Calculated properties

DFT-r2SCAN gives MgCu4In (F-43m, No. 216) an interband part of Im ε(ω) at a photon energy of 0.5 eV of 35, an interband part of Im ε(ω) at a photon energy of 0.75 eV of 39, an interband part of Im ε(ω) at a photon energy of 1 eV of 19, an interband part of Im ε(ω) at a photon energy of 1.25 eV of 11, an interband part of Im ε(ω) at a photon energy of 1.5 eV of 9.3 and an interband part of Im ε(ω) at a photon energy of 2 eV of 30. DFT-r2SCAN gives LaMg6In6 (Immm, No. 71) an interband part of Im ε(ω) at a photon energy of 3 eV of 12 and an interband part of Im ε(ω) at a photon energy of 5 eV of 2.1. DFT-r2SCAN gives MgRh5Ga4 (P4/mmm, No. 123) an interband part of Im ε(ω) at a photon energy of 0.5 eV of 38, an interband part of Im ε(ω) at a photon energy of 0.75 eV of 21, an interband part of Im ε(ω) at a photon energy of 1 eV of 20, an interband part of Im ε(ω) at a photon energy of 1.25 eV of 23, an interband part of Im ε(ω) at a photon energy of 1.5 eV of 21 and an interband part of Im ε(ω) at a photon energy of 2 eV of 17. DFT-r2SCAN gives CuZn3Ga (Cmcm, No. 63) an interband part of Im ε(ω) at a photon energy of 3 eV of 16 and an interband part of Im ε(ω) at a photon energy of 5 eV of 3.7. DFT-r2SCAN predicts that Ca2GeN2 (P42/mbc, No. 135) has an interband part of Im ε(ω) at a photon energy of 3 eV of 3.0 and an interband part of Im ε(ω) at a photon energy of 5 eV of 6.0. DFT-r2SCAN predicts that AgGa4Sn (C2/m, No. 12) has an interband part of Im ε(ω) at a photon energy of 3 eV of 9.8 and an interband part of Im ε(ω) at a photon energy of 5 eV of 3.0. DFT-r2SCAN predicts that DyPtGe (Pnma, No. 62) has an interband part of Im ε(ω) at a photon energy of 0.5 eV of 28, an interband part of Im ε(ω) at a photon energy of 0.75 eV of 24, an interband part of Im ε(ω) at a photon energy of 1 eV of 20, an interband part of Im ε(ω) at a photon energy of 1.25 eV of 16, an interband part of Im ε(ω) at a photon energy of 1.5 eV of 18 and an interband part of Im ε(ω) at a photon energy of 2 eV of 14. DFT-r2SCAN gives Ba2Ir2In (Immm, No. 71) an interband part of Im ε(ω) at a photon energy of 3 eV of 13 and an interband part of Im ε(ω) at a photon energy of 5 eV of 5.0.